Computed values

[DFT-r2SCAN] CrFe4 (Fmmm), (110) surface: electron work function = 4.06 eV
[r2SCAN+rVV10] (112) TmNb₂Al₄ surface (I4/mmm): electron work function = 4.04 eV
[DFT-r2SCAN] Zr4AuIn3 (P4/mmm), (104) surface: electron work function = 4.14 eV
[DFT-r2SCAN] (121) HfIrCu surface (Imma): electron work function = 4.41 eV
[DFT-r2SCAN] ScCoC2 (P4/nmm), (110) surface, no spin: electron work function = 3.68 eV
[DFT-r2SCAN] (112) eta-manganese(II) nitride surface (I4/mmm): electron work function = 3.85 eV
[DFT-r2SCAN] (015) HfTa₂B₄ surface (Immm): electron work function = 4.53 eV
[DFT-r2SCAN] (101) Hf₂CuGe₄ surface (Cmcm): electron work function = 4.29 eV